O in place of one Cu atom 3.5 Å below the Al-terminated θ-CuAl2(001) surface, O relaxes off the site
functional: rev-vdW-DF2
remark: metastable, as the impurity lies lower away from the site
vertical position of O above the clean surface's outermost atoms: -3.24 Å
deviation of the oxygen atom from the regular lattice position: 1.62 Å
closest oxygen–aluminum contact distance: 1.80 Å
Bader net atomic charge Q(O): -1.74 e
maximum displacement of the host atoms: 0.21 Å